First-principles data

Task: estimate the LDA result for La2Cu2O5 (Pbam).
Answer: density of states within about 0.4 eV of the Fermi level 0.252 states/eV per atom

Q: What does PBEsol give for Pd4Bi4Te3Se (R3)?
A: The volume is 24 Å³/atom.

Q: What does PBEsol give for cubic Pt3Al?
A: The density of states within about 0.4 eV of the Fermi level is 0.575 states/eV per atom.

Q: What does PBEsol give for the (100) face of Zr4NiS8 (C2/m) (film 4.2 angstroms in thickness)?
A: The mean distance to the nearest neighbour is 2.310 Å, the distance between the film's outermost nuclei is 3.833 Å and the shortest distance between two atoms is 2.138 Å.